Calculations on B8 AlAs with HSE12s yield a DOS near E_F (about ±0.2 eV) of 0.136 states/eV per atom.
With N12, we obtain for SmCoGe in P4/nmm a DOS near E_F (about ±0.2 eV) of 2.591 states/eV per atom, a spin polarization near E_F of 71.15 % and a maximum spin magnetic moment on a single atom of 5.525 Bohr magnetons.
With r2SCAN+D3(BJ), we obtain for Nb2Se in P4/nmm (-1% biaxial strain in the (001) plane) a DOS near E_F (about ±0.2 eV) of 0.628 states/eV per atom, an E(ε) − E(0) of 4.283 meV atom⁻¹ and a mean biaxial stress (tension positive) of -3.590 GPa.
Calculations on Nb5Cu in P4/mmm with BEEF-vdW yield a DOS near E_F (about ±0.2 eV) of 1.068 states/eV per atom.
With DFT-r2SCAN, we obtain for Ru9Ni in P-6m2 (-2.4% biaxial strain in the (0001) plane) a DOS near E_F (about ±0.2 eV) of 0.845 states/eV per atom, an E(ε) − E(0) of 36.20 meV atom⁻¹ and a mean biaxial stress (tension positive) of -18.78 GPa.
Calculations on Cu2IrAl3 in P4/mmm with DFT-HSE06 yield a DOS near E_F (about ±0.2 eV) of 0.208 states/eV per atom.
With MS-PBEl, we obtain for Ti3Ga in I4/mmm a DOS near E_F (about ±0.2 eV) of 0.876 states/eV per atom and a mean magnitude of the group velocity on the Fermi surface of 2.631 10⁵ m/s.
With revTPSS, we obtain for Fe3Co2Mn in P-3m1 a DOS near E_F (about ±0.2 eV) of 0.715 states/eV per atom, a spin polarization near E_F of 8.56 % and a maximum spin magnetic moment on a single atom of 2.667 Bohr magnetons.
Calculations on PbGe9 in I-4m2 (+0.5% biaxial strain in the (100) plane) with DFT (LDA) yield a DOS near E_F (about ±0.2 eV) of 0.088 states/eV per atom.
Calculations on Fe3PtNi2 in Cmmm with AM05 yield a DOS near E_F (about ±0.2 eV) of 0.621 states/eV per atom, a spin polarization near E_F of -40.81 % and a maximum spin magnetic moment on a single atom of 2.682 Bohr magnetons.
Calculations on V4ZnC2As in P-6m2 (+1.5% uniaxial strain along [11-20]) with DFT-PBEsol yield a DOS near E_F (about ±0.2 eV) of 0.531 states/eV per atom, an E(ε) − E(0) of 2.296 meV atom⁻¹ and a uniaxial stress (tension positive) of 4.168 GPa.
With DFT-HSE06, we obtain for Ba2Pd4Sn3Bi in P-4m2 a DOS near E_F (about ±0.2 eV) of 0.513 states/eV per atom.
Calculations on TiSe2 in P63mc (-3% biaxial strain in the (0001) plane, other dimensions held) with rev-vdW-DF2 yield a DOS near E_F (about ±0.2 eV) of 0.359 states/eV per atom, an E(ε) − E(0) of 17.32 meV atom⁻¹ and a mean biaxial stress (tension positive) of -4.437 GPa.
Calculations on HfMo3N4 in C2/m (-1% uniaxial strain along [001]) with vdW-DF-cx yield a DOS near E_F (about ±0.2 eV) of 0.355 states/eV per atom.
Calculations on Mn2PtPdNi2 in P4/mmm (at 2 GPa) with DFT-HSE06 yield a DOS near E_F (about ±0.2 eV) of 0.334 states/eV per atom, a spin polarization near E_F of -34.96 % and a maximum spin magnetic moment on a single atom of 4.085 Bohr magnetons.
With r2SCAN+rVV10, we obtain for VSn2S4Se2 in C2/m (on the lattice of TaSn2S4Se2) a DOS near E_F (about ±0.2 eV) of 0.442 states/eV per atom, a spin polarization near E_F of 64.02 % and a maximum spin magnetic moment on a single atom of 1.490 Bohr magnetons.
With DFT (LDA), we obtain for ReNi7 in P-6m2 a DOS near E_F (about ±0.2 eV) of 1.339 states/eV per atom.
Calculations on Sr2RuS4 in I4/mmm (at 2 GPa) with DFT-PBEsol yield a DOS near E_F (about ±0.2 eV) of 0.648 states/eV per atom.
Calculations on GaAlNBi in Pmn21 with DFT (LDA) yield a DOS near E_F (about ±0.2 eV) of 0.300 states/eV per atom.
Calculations on Pt3Tl2SeS in R3m with DFT (LDA) yield a DOS near E_F (about ±0.2 eV) of 0.636 states/eV per atom.
With DFT-PBEsol, we obtain for WMoRuIr5 in Pmm2 a DOS near E_F (about ±0.2 eV) of 0.657 states/eV per atom.
With DFT-PBEsol, we obtain for Ni3Sb in P63/mmc (at 15 GPa) a DOS near E_F (about ±0.2 eV) of 0.697 states/eV per atom.
Calculations on 1T''-VTe2 with rev-vdW-DF2 yield a DOS near E_F (about ±0.2 eV) of 0.573 states/eV per atom.
With DFT-r2SCAN, we obtain for Mn4Fe2GaGe in Pmmm (remark: doubtful: the average over energy may be far from the value at the Fermi level itself, and can even change the other way) a DOS near E_F (about ±0.2 eV) of 0.735 states/eV per atom.